First-principles data

r2SCAN+rVV10 with HSE06 band edges run on CuAu(101) bonded to molybdite-structured MoO3(100) finished: electron injection barrier = 0.39 eV
r2SCAN+rVV10 run on orthorhombic LaRh(010)/cuprite Cu2O(110) (remark: this method failed a lab check: work of separation) finished: ideal work of separation = 2.46 J m⁻²
r2SCAN with hybrid band edges run on a-Hf0.6Ga0.4O1.1N0.47/4H-SiC heterojunction (remark: a learned potential made the glass; this method failed a lab check: barrier for electrons) finished: electron tunneling barrier = 0.187 eV
r2SCAN+rVV10 run on monoclinic BiS2(10-1)/orthorhombic SrHfO3(010) finished: ideal work of separation = 0.91 J m⁻², shortest film–substrate distance = 2.24 Å, interface dipole = 1.27 eV
r2SCAN+rVV10 run on P212121 Ag2GeO3(001) on F-43m AlP(110) finished: ideal work of separation = 2.06 J m⁻², shortest film–substrate distance = 1.76 Å, interface dipole = -0.46 eV
r2SCAN+rVV10 run on Pa-3 MgTe2(100) on P63mc GaN(10-10) finished: ideal work of separation = 1.35 J m⁻², shortest film–substrate distance = 2.07 Å, interface dipole = 0.59 eV
r2SCAN+rVV10 run on K(110) bonded to C40-structured NbSi2(11−21) finished: ideal work of separation = 0.98 J m⁻², adhesion energy Wad (capped at twice the metal's surface energy) = 0.26 J m⁻², θc = 0 °, interface spacing = 2.58 Å
HSE06 with spin–orbit coupling run on Al0.0625Ga0.9375N/In0.375Al0.1875Ga0.4375N heterojunction, coherently strained to (0001)-oriented Mg0.25Zn0.75O (remark: this method failed a lab check: barrier for holes) finished: valence band lineup (Al0.0625Ga0.9375N measured from In0.375Al0.1875Ga0.4375N) = -0.182 eV
r2SCAN+rVV10 run on Ca(001) on W-ended WC(0001) (tungsten carbide structure) finished: ideal work of separation = 1.96 J m⁻², adhesion energy Wad (capped at twice the metal's surface energy) = 1.10 J m⁻², θc = 0 °, interface spacing = 2.80 Å
r2SCAN+rVV10 run on hexagonal AuSn(10-10)/tetragonal BaTiO3(100) (remark: this method failed a lab check: work of separation) finished: ideal work of separation = 0.77 J m⁻²
r2SCAN+rVV10 with HSE06 band edges run on C2/c Cu6Sn5(100) on I-43d Sc4C3(110) (remark: this method failed a lab check: a barrier's change between two metals on one substrate) finished: electron injection barrier = 1.03 eV, hole injection barrier = -0.06 eV
dielectric-dependent PBE0 run on a-B2Sr2O5/InAs heterojunction (remark: a learned potential made the glass; this method failed its lab check) finished: calculated forbidden gap width of the dielectric = 6.731 eV